| Crystal | Space group | System | Functional | Remark | Result |
|---|---|---|---|---|---|
| beta-Ga2O3 | C2/m | Be on Ga's site next to a vacancy of O, on the Ga site with 4 O neighbours at a mean 1.84 Å and the O site with 3 Ga neighbours at a mean 1.91 Å, net spin 1 μB at charge 0 and 0 μB at charge -1, in a metastable form at charge -1 | DD-r²SCAN | one charge is never the lowest (negative U); such values missed their lab check | vertical photoionization energy for electron emission from charge state -1 2.98 eV |
| dimolybdenum carbide | Pbcn | titanium incorporated on the molybdenum sublattice (Ti_Mo), rich limits set by the pure elements or spontaneous vacancies, ignoring other compounds | DFT (r2SCAN) | not checked against measurements | dissolution energy of Ti from bulk Ti (Mo-rich) -1.52 eV; dissolution energy of Ti from bulk Ti (C-rich) -1.78 eV |
| MgO | Fm-3m | F on O's site next to a vacancy of Mg, charge +2, spin 3/2, about C2v symmetry, nucleus: O with 6 Mg at 2.08 to 2.14 Å, 2.93 Å from the atom with the most spin, mean of 4 alike | hybrid DFT (HSE06) | HSE06, which gave the structure, may spread the hole too far | Np↑ − Np↓ in the atom's PAW sphere 0.028 electrons |
| aluminum nitride | - | pair made of germanium incorporated on the aluminum sublattice and silicon incorporated on the aluminum sublattice (Ge_Al–Si_Al), charge -2, atom: N with 1 Si at 1.65 Å and 2 Al at 1.82 to 1.83 Å, 1.7 Å from the defect | r²SCAN ΔSCF | such values missed their lab check | N 1s binding energy shift with respect to the pristine bulk -1.95 eV; N 1s initial-state CLS vs. defect-free bulk -1.84 eV; screening contribution to the N 1s binding-energy shift with respect to the pristine crystal -0.11 eV |
| c(4×4)α reconstruction of clean GaAs(001) | - | reaction InCl(g) → InCl* (adsorption of a growth species), 1.28 nm² cell | r²SCAN+rVV10 | not checked against measurements; includes a rearrangement of the surface | E_ads (negative for exothermic adsorption) -1.63 eV |
| initially bare cubic TaN(100), then modified (N replaced by 3 Cl: 1.3 per nm²) | - | recoil ejection of Cl from the surface, kick along the outward normal to the Cl atom, which has 1 Cl-Ta bond to the surface and is outermost, 0.77 nm² cell at 0 K | r²SCAN molecular dynamics | not checked against measurements; the fragment may still share charge with the slab where its flight was stopped; r2SCAN probably overstates the slab's magnetism; from the kinematics of one elastic head-on hit from behind, so not a sputtering threshold | min. He ion impact energy for threshold recoil 12.4 eV; min. Ne ion impact energy for threshold recoil 4.88 eV; min. Ar ion impact energy for threshold recoil 4.53 eV; min. Kr ion impact energy for threshold recoil 5.40 eV; min. Xe ion impact energy for threshold recoil 6.74 eV; threshold incident electron energy Eth for knock-on ejection 68.3 keV |
| B in-diffusion at the Ni-terminated δ-Ni2Si(100) surface | - | axes b < a < c, 1.9 B atoms/nm², from its most stable site on the surface to that up to 2.15 Å deep | r²SCAN+rVV10 + harmonic transition-state theory on rescaled rev-vdW-DF2 geometries and vibrations | not checked against measurements | log10 k (k in s⁻¹) at 200 °C 3.8; log10 k (k in s⁻¹) at 300 °C 5.3; log10 k (k in s⁻¹) at 400 °C 6.4 |
| IrAl3 | P63/mmc | Na3As-type structure, in shear on (01-10) along [2-1-10], other stresses relaxed | DFT (r2SCAN) | - | deformation energy (1.4% strain in shear) 0.4 meV per atom; deformation energy (3.5% strain in shear) 2.4 meV per atom; deformation energy (7% strain in shear) 11.0 meV per atom; deformation energy (10.5% strain in shear) 25.8 meV per atom; deformation energy (14% strain in shear) 46.8 meV per atom; deformation energy (17.5% strain in shear) 74.9 meV per atom |
| amorphous Ga-Zn mixed oxide with a molar Ga-to-Zn ratio of 1:2 | - | H atom (of a hydroxyl; nearest O at 0.973 and 2.35 Å; its O has Ga at 1.94 Å (which has 5 O), Ga at 2.03 Å (6 O), Zn at 2.10 Å (4 O)) at interstitial H (charge +1; as a hydroxyl; nearest metals Ga at 2.5 Å, Zn at 2.6 Å, Zn at 2.7 Å, Ga at 2.8 Å and Zn at 3.0 Å) | LAK on r²SCAN geometries | such values missed their lab check, which had only other elements; a learned potential made the glass; includes a lasting rearrangement of the glass | C_Q(²H) 0.274 MHz; asymmetry ηQ of the quadrupole coupling tensor 0.05 |
| amorphous In-Zn mixed oxide with a molar In-to-Zn ratio of 5:1 | - | O atom (bonded to 1 In and 3 Zn; 3.05 Å from the defect) at interstitial H (charge +1; as a hydroxyl; nearest metals Zn at 2.4 Å, In at 2.6 Å, In at 2.7 Å, In at 2.8 Å and Zn at 2.8 Å) | DFT (r2SCAN) | not checked against measurements; a learned potential made the glass; without the cell's charged background, about 0.2 eV higher per unit of positive charge; with the core hole its sign may differ | initial-state contribution to the O 1s binding energy shift from the average over O atoms in the defect-free film 0.29 eV; initial-state O 1s core-level binding energy shift relative to the same atom in the defect-free structure 0.05 eV |
| short-circuited TiC(111)/ZrO2(001)/TiC(111) capacitor with a polar Pca2_1 film and C-terminated electrodes | - | 8 cation planes thick, rock-salt TiC strained to fit the film, single domain, polarization counted from cubic fluorite, polarity named as it started, planes counted from the interface that the polarization points away from | r²SCAN+rVV10 | not checked against measurements; the film didn't stay uniform, so its phase and any polarization are only the starting ones; an electrode reconstructed; an interface reacted | out-of-plane polar cation–anion displacement in cation layer 2 0.41 Å; out-of-plane polar cation–anion displacement in cation layer 3 0.45 Å; out-of-plane polar cation–anion displacement in cation layer 4 0.48 Å; out-of-plane polar cation–anion displacement in cation layer 5 0.49 Å; out-of-plane polar cation–anion displacement in cation layer 6 0.48 Å; out-of-plane polar cation–anion displacement in cation layer 7 0.48 Å |
| alpha-quartz silicon dioxide | - | pair made of hafnium incorporated on the silicon sublattice and magnesium incorporated on the silicon sublattice (Hf_Si–Mg_Si), in its lowest form at each charge | DFT (r2SCAN) | the pair may not be bound; not checked against measurements | ΔV_rel (q = -2, EF = EV) 35.0 Å³; V_rel (q = -2, EF = CBM) 5.2 Å³; strain derivative of the defect formation energy, dE_f/dε, for biaxial tension in the (001) plane, q = -2, EF at the VBM -176 meV/%; strain derivative of the defect formation energy for uniaxial stress along [100] (tensile strain positive), charge state -2, EF at the VBM, minimum over defect orientations -112 meV/%; upper limit over orientations of the formation energy vs. tensile strain slope, uniaxial stress along [100], charge -2, Fermi energy at the valence band edge -32 meV/% |